First-principles data

| Formula | Space group | Case | Functional | Remark | Result |
|---|---|---|---|---|---|
| TiRu4NiAl2 intermetallic | R-3m | V_Ru^{0} (14-fold site), supercell size: 32 atoms, reference: pure elements | DFT (r2SCAN) | - | formation energy E_f 2.11 eV |
| D019 Co3Pt | P63/mmc | (0001) surface, 4.1 Å film | hybrid DFT (HSE06) | doubtful: it includes the strain energy of another functional's geometry | surface energy 1.52 J/m2 |
| Ba6NO3F2 | C2/m | La_Ba (site 2 of 2), 1/18 substitution | r2SCAN+SOC | - | DOS near E_F (about ±0.4 eV) 0.231 states/eV per atom |
| Y4CoPd | C2/c | (110) surface, 12.7 Å film | mBEEF | - | E_vac − E_F 3.27 eV |
| magnesium niobium oxide (Mg3Nb2O8) | C2/m | Cl_O (next to 1 Nb), 1/16 substitution | vdW-DF-cx | doubtful: it includes the strain energy of another functional's geometry | ΔE_sub 3.16 eV |
| rhombohedral graphite (C) | - | Li_C, 1/64 substitution | hybrid DFT (HSE06) | doubtful: the cell's symmetry or starting geometry may have kept it from a lower structure | net spin magnetic moment per cell 3 μB; largest local magnetic moment (spin contribution) 0.474 μB |
| Fe2P2O7 | C2/m | - | DFT-PBEsol | - | net magnetic moment μ 0.73 μB per atom |
| tantalum tin selenide (TaSnSe4) | C2/m | 2D sheet, 3-layer | vdW-DF-C09 | - | DOS near E_F (about ±0.2 eV) 0.419 states/eV per atom |
| B2 PdCu | Pm-3m | Bi_Pd, 1/16 substitution | DFT (LDA) | doubtful: it includes the strain energy of another functional's geometry | ΔE_sub 0.08 eV |
| MoSi2-type Ti2Pd | - | La_Ti, 25% La substitution | optB88-vdW | - | DOS near E_F (about ±0.4 eV) 1.224 states/eV per atom |
| ZrPtCuAl intermetallic | F-43m | V_Al^{0}, supercell size: 32 atoms, reference: pure elements | DFT (r2SCAN) | - | formation energy E_f 1.46 eV |
| SrRhBi intermetallic | P2_1/m | - | WC | - | DOS near E_F (about ±0.2 eV) 0.518 states/eV per atom |
| indium nickel fluoride (InNiF6) | R-3 | - | DFT-PBEsol | doubtful | volume 12.6 A^3/atom |
| Mg2ZnGa9 intermetallic | P4/mmm | Cd_Mg, 1/4 substitution | DFT-PBEsol | - | DOS near E_F (about ±0.4 eV) 0.361 states/eV per atom |
| SrAuIn | Pnma | (010) surface, 9.5 Å film | DFT-PBEsol | - | surface energy 0.81 J/m2 |
| tantalum tungsten molybdenum nitride (Ta2WMoN4) | P3m1 | Ta_Mo^{0}, 32-atom simulation cell | DFT (r2SCAN) | - | average outward breathing displacement of the defect's nearest neighbours -0.005 angstrom; largest atomic shift in the host crystal 0.043 angstrom |